DFT results

PBE0-D3(BJ) on r2SCAN+rVV10 geometries gives the reaction B-O + H2S → B-SH + H-O of one molecule with one B-O bond in borophosphosilicate glass (Si₂₈B₆P₄O₇₅, B:P:Si = 3:2:14) (at a representative 1.35 Å B–O bond, attacked B coordinated by 3 O, leaving O by 1 B and 1 Si, B–O–Si angle 142°) (remark: not checked against measurements; the glass is a bond-switching model) an E(pre-reaction complex) − E(empty glass) − E(free molecule) of -0.14 eV.

r2SCAN on r2SCAN+rVV10 geometries gives the reaction S-S + HBr → S-Br + H-S of one molecule with one S-S bond in amorphous GeS2 (at one 2.06 Å bond picked for a low transition state, with the attacked S bonded to 1 S and 1 Ge, and the leaving S to 2 S at an angle of 107° to the bond) (remark: not checked against measurements; a learned potential made the glass) an E(pre-reaction complex) − E(empty glass) − E(free molecule) of -0.05 eV.

r2SCAN on r2SCAN+rVV10 geometries gives the reaction Ge-Se + NH3 → Ge-NH2 + H-Se of one molecule with one Ge-Se bond in amorphous GeSe (at one 2.4 Å bond picked as typical, with the attacked Ge bonded to 2 Se and 2 Ge, and the leaving Se to 2 Ge at an angle of 94° to the bond) (remark: not checked against measurements; a learned potential made the glass; other bonds change too) an E(pre-reaction complex) − E(empty glass) − E(free molecule) of 0.55 eV.

r2SCAN on r2SCAN+rVV10 geometries gives the reaction Zn-O + HF → Zn-F + H-O of one molecule with one Zn-O bond in amorphous phase of Zn₂SiO₄ (one typical site: 1.95 Å bond, attacked Zn with 4 O neighbors, leaving O with 1 Si and 2 Zn neighbors, angles to the bond 109° and 135°) (remark: not checked against measurements; a learned potential made the glass; the search is unsure in glasses with a metal) an E(pre-reaction complex) − E(empty glass) − E(free molecule) of -0.21 eV.

rev-vdW-DF2 on r2SCAN+rVV10 geometries gives the reaction Si-O + HCl → Si-Cl + H-O of one molecule with one Si-O bond in amorphous Si4O5N2 (at one 1.61 Å bond picked as typical, with the attacked Si bonded to 2 O and 2 N, and the leaving O to 2 Si at an angle of 167° to the bond) (remark: not checked against measurements; a learned potential made the glass) an E(pre-reaction complex) − E(empty glass) − E(free molecule) of 0.57 eV.

r2SCAN on r2SCAN+rVV10 geometries gives the reaction Si-C + HBr → Si-Br + H-C of one molecule with one Si-C bond in amorphous organosilica (SiCOH) with a quarter of its siloxane linkages replaced by Si-CH₂-Si (represented by Si₃₂C₁₆O₄₈H₃₂) (one site picked for a low-lying TS, d(Si–C) = 1.87 Å, attacked Si bound to 2 O + 2 C, leaving C to 2 H + 2 Si, ∠Si–C–X = 108°, 108°, 120°) (remark: not checked against measurements; the glass is a bond-switching model) an E(pre-reaction complex) − E(empty glass) − E(free molecule) of 0.11 eV.

r2SCAN on r2SCAN+rVV10 geometries predicts that the reaction Si-O + H2 → Si-H + H-O of one molecule with one Si-O bond in borosilicate glass (BSG) with 4 B atoms per 15 Si atoms (Si₃₀B₈O₇₂ cell) (single typical site: bond length 1.62 Å, Si under attack with 4 O neighbors, departing O with 2 Si neighbors and a bond angle of 136°) (remark: not checked against measurements; the glass is a bond-switching model) has an E(pre-reaction complex) − E(empty glass) − E(free molecule) of 0.16 eV.

PBE0-D3(BJ) on r2SCAN+rVV10 geometries gives the reaction Zn-O + H2 → Zn-H + H-O of one molecule with one Zn-O bond in amorphous phase of InGaZnO₄ (single typical site, bond length 2.05 Å, first shell of target Zn: 5 O, of leaving O: 2 In and 2 Zn, angles to the bond at O: 94°, 101°, 118°) (remark: not checked against measurements; a learned potential made the glass; the search is unsure in glasses with a metal) an E(pre-reaction complex) − E(empty glass) − E(free molecule) of 1.20 eV.

rev-vdW-DF2 on r2SCAN+rVV10 geometries gives the reaction Si-O + HBr → Si-Br + H-O of one molecule with one Si-O bond in amorphous phase of Hf₂Si₂O₅N₂ (at one 1.6 Å bond picked for a low transition state and for a low product, with the attacked Si bonded to 3 O and 1 N, and the leaving O to 1 Si and 1 Hf at an angle of 137° to the bond) (remark: not checked against measurements; a learned potential made the glass; other bonds change too; the search is unsure in glasses with a metal) an E(pre-reaction complex) − E(empty glass) − E(free molecule) of 0.54 eV.

r2SCAN+rVV10 gives the reaction Si-O + H2S → Si-SH + H-O of one molecule with one Si-O bond in porous OSG (SiCOH) with CH3/Si = 2/3 (Si₂₇C₁₈O₄₅H₅₄ cell) (single typical site: bond length 1.61 Å, Si under attack with 4 O neighbors, departing O with 2 Si neighbors and a bond angle of 149°) (remark: not checked against measurements; the glass is a bond-switching model) an E(pre-reaction complex) − E(empty glass) − E(free molecule) of -0.41 eV.

r2SCAN+rVV10 predicts that the reaction Si-CH3 + CH3OH → Si-OCH3 + CH4 of one molecule with one Si-CH3 bond in organosilicate glass (SiCOH) with one methyl group to three Si (modelled as Si30C10O55H30) (at one 1.83 Å bond picked for a low product, with the attacked Si bonded to 3 O and 1 C, and the leaving C to 3 H and 1 Si at angles of 110°, 111° and 112° to the bond) (remark: not checked against measurements; the glass is a bond-switching model) has an E(pre-reaction complex) − E(empty glass) − E(free molecule) of -0.44 eV.

r2SCAN+rVV10 predicts that the reaction Zn-O + NH3 → Zn-NH2 + H-O of one molecule with one Zn-O bond in amorphous ZnSnO3 (at one 2.09 Å bond picked as typical, with the attacked Zn bonded to 4 O, and the leaving O to 2 Sn and 1 Zn at angles of 95° and 140° to the bond) (remark: not checked against measurements; a learned potential made the glass; other bonds change too; the search is unsure in glasses with a metal) has an E(pre-reaction complex) − E(empty glass) − E(free molecule) of 1.27 eV.